| compound | symmetry | theory | bulk elastic modulus [GPa] |
|---|---|---|---|
| CuPtAl2 | Cmmm | MACE-MPA-0 (machine-learned potential) | 173 |
| Mg6Ga2N | Fm-3m | DFT-PBEsol | 56 |
| CaSr3S4 | P4/mmm | PET-OMat-S (machine-learned potential) | 50 |
| Hf2OSe | R3m | MACE-MPA-0 (machine-learned potential) | 163 |
| Ni4Sn5Ge3 | P-43m | DFT-HSE06 | 104 |
| NaLiHfF6 | P312 | PET-MAD-S 1.6 (machine-learned potential) | 55 |
| HgZn2SeTe2 | Imm2 | DFT-PBEsol | 51 |
| Mg2ScTi3C2Sn2 | Fmmm | SevenNet-0 (machine-learned potential) | 134 |
| Ni5Al4Si | P4/mmm | SevenNet-0 (machine-learned potential) | 181 |
| Y3MgPt4Sb4 | P-43m | DFT-r2SCAN | 105 |
| NaAcPH | P4/nmm | DFT-PBEsol | 53 |
| YScGa2N4 | P4/mmm | DFT-PBEsol | 185 |
| Ba4N2HCl | R-3m | MACE-MPA-0 (machine-learned potential) | 37 |
| Ca2CdO3 | Immm | DFT-PBEsol | 123 |
| CsK2Au3Bi2 | R-3m | optPBE-vdW | 19 |
| NaO3At | R3c | PET-MAD-S 1.6 (machine-learned potential) | 46 |